Simulation summary

LAK on r2SCAN geometries gives an In atom (bonded to 5 O; 2.76 Å from the defect) at an O vacancy holding two H (charge +2; as one H on metal and a hydroxyl; the missing O was bonded to 1 In and 2 Zn; nearest metals Zn at 1.9 Å, Zn at 2.0 Å, In at 2.2 Å, Zn at 2.7 Å and Zn at 3.1 Å) in amorphous In-Ga-Zn oxide (In:Ga:Zn = 5:1:6) (remark: such values missed their lab check, which had only other elements; a learned potential made the glass) a QCC C_Q for In-115 of -170 MHz. r2SCAN meta-GGA predicts that an In atom (bonded to 6 O; 2.77 Å from the defect) at interstitial H (charge +1; as a hydroxyl; nearest metals Zn at 2.3 Å, Zn at 2.4 Å, Zn at 2.5 Å, Zn at 2.6 Å and In at 2.8 Å) in amorphous In-Ga-Zn-O (In:Ga:Zn = 1:3:6) (remark: such values missed their lab check, which had only other elements; a learned potential made the glass; includes a lasting rearrangement of the glass) has a QCC C_Q for In-115 of 232 MHz and an EFG asymmetry parameter η of 0.75. LAK on r2SCAN geometries predicts that an In atom (bonded to 5 O and 2 H; to 6 O without the defect; 2.10 Å from the defect) at an O vacancy holding two H (charge 0; as two H on metals; the missing O was bonded to 1 In and 2 Ga; nearest metals Ga at 1.8 Å, In at 2.2 Å, Ga at 2.4 Å, Ga at 3.4 Å and Ga at 3.8 Å) in amorphous In-Ga-Zn-O (In:Ga:Zn = 2:3:1) (remark: such values missed their lab check, which had only other elements; a learned potential made the glass) has a QCC C_Q for In-115 of 176 MHz. LAK on r2SCAN geometries predicts that an In atom (bonded to 5 O at 2.02 to 2.42 Å) in amorphous In-Ga-Zn oxide (In:Ga:Zn = 2:1:2) (defect-free, quenched sample 7) (remark: such values missed their lab check, which had only other elements; a learned potential made the glass) has a QCC C_Q for In-115 of 312 MHz. HSE06 on r2SCAN geometries predicts that an In atom (bonded to 5 O; 3.93 Å from the defect) at interstitial H (charge -1; as a hydroxyl; nearest metals In at 2.4 Å, In at 2.6 Å, Zn at 2.7 Å, Zn at 2.7 Å and In at 2.8 Å) in amorphous In-Zn oxide (In:Zn = 2:1) (remark: such values missed their lab check, which had only other elements; a learned potential made the glass; it may ionize in a larger cell; metals trap two of the electrons, and in HSE06 such forms are almost never as stable as charge +1) has a QCC C_Q for In-115 of 197 MHz. HSE06 on r2SCAN geometries gives an In atom (bonded to 5 O; 3.01 Å from the defect) at interstitial H (charge -1; as H on metal; nearest metals In at 1.9 Å, Zn at 2.0 Å, In at 2.2 Å, In at 3.0 Å and In at 3.4 Å) in amorphous In-Zn-O with In:Zn = 1:1 (remark: such values missed their lab check, which had only other elements; a learned potential made the glass; usually not the lowest form at this charge; includes a lasting rearrangement of the glass; the sign means little, as η is near 1) a QCC C_Q for In-115 of -118 MHz. r2SCAN meta-GGA gives an In atom (bonded to 5 O; to 6 O without the defect; 2.62 Å from the defect) at interstitial H (charge +1; as a hydroxyl; nearest metals In at 2.6 Å, In at 2.6 Å, In at 2.6 Å, In at 2.8 Å and In at 3.2 Å) in amorphous In-Ga-O with In:Ga = 3:1 (remark: such values missed their lab check, which had only other elements; a learned potential made the glass; includes a lasting rearrangement of the glass) a QCC C_Q for In-115 of 186 MHz and an EFG asymmetry parameter η of 0.75. LAK on r2SCAN geometries gives an In atom (bonded to 6 O; 3.64 Å from the defect) at an O vacancy holding two H (charge 0; as two H on metals; the missing O was bonded to 2 In and 2 Ga; nearest metals Ga at 2.0 Å, Ga at 2.0 Å, In at 2.6 Å, In at 2.6 Å and Ga at 3.5 Å) in amorphous In-Ga oxide (In:Ga = 2:1) (remark: such values missed their lab check, which had only other elements; a learned potential made the glass) a QCC C_Q for In-115 of 165 MHz. r2SCAN with semicore states gives an In atom (bonded to 6 O at 2.09 to 2.43 Å) in amorphous In-Ga-Zn-O (In:Ga:Zn = 3:2:1) (undefected host, quenched structure no. 3) (remark: such values missed their lab check, which had only other elements; a learned potential made the glass; the sign means little, as η is near 1) a QCC C_Q for In-115 of 287 MHz. r2SCAN with semicore states predicts that an In atom (bonded to 6 O at 2.11 to 2.29 Å) in In2O3 with an amorphous structure (undefected host, quenched structure no. 5) (remark: such values missed their lab check, which had only other elements; a learned potential made the glass) has a QCC C_Q for In-115 of 162 MHz. r2SCAN with semicore states predicts that an In atom (bonded to 6 O at 2.13 to 2.25 Å) in amorphous In-Zn oxide (In:Zn = 5:1) (defect-free, quenched sample 5) (remark: such values missed their lab check, which had only other elements; a learned potential made the glass) has a QCC C_Q for In-115 of -112 MHz. HSE06 on r2SCAN geometries gives an In atom (bonded to 6 O; 2.79 Å from the defect) at interstitial H (charge +1; as a hydroxyl; nearest metals Ga at 2.6 Å, In at 2.6 Å, In at 2.8 Å, In at 3.0 Å and In at 3.3 Å) in amorphous In-Ga-Zn oxide (In:Ga:Zn = 4:1:1) (remark: such values missed their lab check, which had only other elements; a learned potential made the glass; the structure isn't a minimum in HSE06; includes a lasting rearrangement of the glass) a QCC C_Q for In-115 of -169 MHz. r2SCAN with semicore states predicts that an In atom (bonded to 6 O at 2.06 to 2.43 Å) in amorphous In-Ga-O with In:Ga = 1:2 (undefected host, quenched structure no. 4) (remark: such values missed their lab check, which had only other elements; a learned potential made the glass) has a QCC C_Q for In-115 of 335 MHz. HSE06 on r2SCAN geometries gives an In atom (bonded to 5 O and 1 H; to 6 O without the defect; 2.14 Å from the defect) at an O vacancy holding one H (charge +1; as H on metal; the missing O was bonded to 3 In and 1 Ga; nearest metals Ga at 1.8 Å, In at 2.2 Å, In at 2.5 Å, In at 2.8 Å and In at 3.6 Å) in amorphous In-Ga-Zn oxide (In:Ga:Zn = 10:1:1) (remark: such values missed their lab check, which had only other elements; a learned potential made the glass; the structure isn't a minimum in HSE06) a QCC C_Q for In-115 of -214 MHz. LAK on r2SCAN geometries predicts that an In atom (with a share of the trapped electrons; neighbours O at 2.17, 2.17, 2.22 and 2.32 Å; nearest metal Zn at 2.74 Å; 2.77 Å from the defect) at interstitial H (charge -1; as a hydroxyl; nearest metals Zn at 2.4 Å, Zn at 2.5 Å, Zn at 2.7 Å, Zn at 2.8 Å and In at 2.8 Å) in amorphous In-Zn-O with In:Zn = 1:5 (remark: such values missed their lab check, which had only other elements; a learned potential made the glass; it may ionize in a larger cell; metals trap two of the electrons, and in HSE06 such forms are almost never as stable as charge +1; includes a lasting rearrangement of the glass) has a QCC C_Q for In-115 of 149 MHz and an EFG asymmetry parameter η of 0.72. r2SCAN meta-GGA predicts that an In atom (bonded to 5 O; 2.06 Å from the defect) at an O vacancy (charge +2; the missing O was bonded to 1 In, 1 Ga and 1 Zn; nearest metals In at 2.1 Å, Ga at 2.1 Å, Zn at 2.4 Å, In at 3.2 Å and Ga at 3.3 Å) in amorphous In-Ga-Zn-O (In:Ga:Zn = 3:1:1) (remark: such values missed their lab check, which had only other elements; a learned potential made the glass) has a QCC C_Q for In-115 of 136 MHz and an EFG asymmetry parameter η of 0.49.